First-principles data

## reaction Al(N(CH3)2)(dmap)* → Al(dmap)* + N(CH3)2* on Al/Ni-terminated NiAl(110), dmap: 1-dimethylamino-2-propoxide
rev-vdW-DF2 results
d_TS(Al-N), breaking bond: 3.16 Å
magnitude of the TS imaginary frequency with the slab atoms held fixed: 84 cm⁻¹
net charge on the adsorbate at the saddle point (Bader partitioning): -0.04 e
ZPE correction to the forward barrier: -0.06 eV